{"compound": "Ti2MoIr2CoAl2", "space_group": "P-4m2", "method": "MACE-MPA-0 (machine-learned potential)", "lowest optical phonon frequency at Γ (imaginary shown as negative) [cm-1]": 109.1}
{"compound": "Sn3Zn3Se4Te2", "space_group": "P3m1", "method": "GGA-PBEsol", "heat of formation [eV/atom]": -0.29}
{"compound": "NbNi3Te4", "space_group": "P-43m", "method": "PET-OMat-S (machine-learned potential)", "heat of formation [eV/atom]": -0.26}
{"compound": "Ca2Ni3CuSnSi", "space_group": "P3m1", "method": "GGA-PBEsol", "volume per atom [Å^3/atom]": 18.2}
{"compound": "IrCo2GeSi2", "space_group": "Amm2", "method": "PET-OMat-S (machine-learned potential)", "volume per atom [Å^3/atom]": 12.4}
{"compound": "InSiO3", "space_group": "P-31m", "system": "-3% uniaxial strain parallel to [1-100]", "method": "GGA-PBEsol", "me* [m0]": 0.32}
{"compound": "bromosilane", "space_group": "Cmc21", "method": "rVV10", "lowest optical phonon frequency at Γ (imaginary shown as negative) [cm-1]": 45.21}
{"compound": "Ge2Zn2S3Te", "space_group": "Cm", "system": "in the Ge2Sn2S3Te lattice", "method": "r²SCAN", "calculated band-gap energy [eV]": 0.90}
{"compound": "ScVFe2C", "space_group": "P4/mmm", "method": "HSE", "remark": "doubtful: a missing or small moment may come from starting with too little spin, or none", "near-Fermi-level density of states (DOS, window half-width ≈ 0.2 eV) [states/eV per atom]": 0.546}
{"compound": "Sr2PtCoSi2", "space_group": "P-4m2", "system": "+1.6% biaxial strain in the (001) plane", "method": "LDA", "remark": "doubtful", "elastic strain energy [meV atom⁻¹]": 4.838}
{"compound": "RhCo6Pt", "space_group": "P-6m2", "method": "GGA-PBEsol", "K0 [GPa]": 245}
{"compound": "CoRhPtNi", "space_group": "Pmmm", "method": "r²SCAN", "heat of formation [eV/atom]": -0.10}